[r2SCAN] sodium hexafluoroantimonate [Fm-3m]: theoretical minimum vertical band gap = 5.832 eV
[HSE06] InYAlN3 [P2_1]: theoretical minimum vertical band gap = 3.364 eV